{"compound": "trigonal TcTlKCl6", "space_group": "P-31c, No. 163", "method": "r2SCAN+rVV10", "electron effective mass m* [m₀]": 14.00}
{"compound": "rhombohedral InScS2", "space_group": "R3m, No. 160", "method": "r2SCAN", "electron effective mass m* [m₀]": 0.41}
{"compound": "triclinic SnInFe2O6", "space_group": "P1, No. 1", "method": "r2SCAN+U", "electron effective mass m* [m₀]": 0.33}
{"compound": "Ra2LuBiO6", "space_group": "Fm-3m", "method": "r2SCAN", "electron effective mass m* [m₀]": 0.31}
{"compound": "monoclinic RhGeTe", "space_group": "P21/c, No. 14", "method": "r2SCAN", "electron effective mass m* [m₀]": 0.37}
{"compound": "C16H12O2S", "space_group": "P-1", "method": "r2SCAN+rVV10", "electron effective mass m* [m₀]": 6.90}
{"compound": "monoclinic KB5O7(OH)2·H2O", "space_group": "P21/c, No. 14", "method": "r2SCAN+rVV10", "electron effective mass m* [m₀]": 0.57}
{"compound": "trigonal PtLi2Br6", "space_group": "P-31m, No. 162", "method": "r2SCAN+rVV10", "electron effective mass m* [m₀]": 2.60}
{"compound": "SrBi2PtO6", "space_group": "R3", "method": "r2SCAN", "electron effective mass m* [m₀]": 0.96}
{"compound": "LiBiF4", "space_group": "I41/a", "method": "r2SCAN", "electron effective mass m* [m₀]": 1.70}
{"compound": "triclinic Sc(NO3)2(OH)·3H2O", "space_group": "P-1, No. 2", "method": "r2SCAN+rVV10", "electron effective mass m* [m₀]": 3.70}
{"compound": "K3Ca2US6", "space_group": "C2/m", "method": "r2SCAN+rVV10", "electron effective mass m* [m₀]": 8.10}